First-principles data

[r2SCAN+rVV10] Cs2CeCu2Se4 [C2/m, monoclinic]: electron density of states mass = 22 m_e, effective density of conduction states at 300 K = 2.6e+21 per cm³, distance to the next conduction band = 0.00 eV, hole mass = 1.4 m_e, hole density of states mass = 4.3 m_e, effective density of valence states at 300 K = 2.3e+20 per cm³